Calculated properties

interstitial Cu in p-OSG (SiCOH), CH3/Si = 2/3, charge +1, mean over cells by RPA on r2SCAN's orbitals (remark: not checked against measurements; the glass is a bond-switching model; from 1 of 3 cells) → change from r2SCAN in the barrier to migrate 10 Å from the lowest site -0.04 eV
an extra Li atom in amorphous La2O3, charge +1, mean over cells by RPA on r2SCAN's orbitals (remark: not checked against measurements; a learned potential made the glass; from 1 of 3 cells) → change from r2SCAN in the barrier to migrate 10 Å from the lowest site 0.06 eV
Cs interstitial in a-SiO2, charge +1, mean over cells by RPA on r2SCAN's orbitals (remark: not checked against measurements; a learned potential made the glass; from 1 of 4 cells) → change from r2SCAN in the barrier to migrate 10 Å from the lowest site -0.04 eV
an extra Na atom in phosphosilicate glass with one P to eight Si, charge +1, mean over cells by RPA on r2SCAN's orbitals (remark: not checked against measurements; the glass is a bond-switching model; from 1 of 3 cells) → change from r2SCAN in the barrier to migrate 10 Å from the lowest site 0.00 eV
Al interstitial in a-Y2O3, charge +3, mean over cells by RPA on r2SCAN's orbitals (remark: not checked against measurements; a learned potential made the glass; may be too low, as a lower state was found; from 1 of 2 cells) → change from r2SCAN in the barrier to migrate 10 Å from the lowest site 0.06 eV
one extra K atom in a BPSG network with three B and two P to every 14 Si, charge +1, mean over cells by RPA on r2SCAN's orbitals (remark: not checked against measurements; the glass is a bond-switching model; from 1 of 2 cells) → change from r2SCAN in the barrier to migrate 10 Å from the lowest site 0.02 eV
K interstitial in a-TiSi2O6, charge +1, mean over cells by RPA on r2SCAN's orbitals (remark: not checked against measurements; a learned potential made the glass; from 1 of 2 cells) → change from r2SCAN in the barrier to migrate 10 Å from the lowest site -0.01 eV
Na interstitial in a-TeO2, charge +1, mean over cells by RPA on r2SCAN's orbitals (remark: not checked against measurements; a learned potential made the glass; from 1 of 2 cells) → change from r2SCAN in the barrier to migrate 10 Å from the lowest site 0.05 eV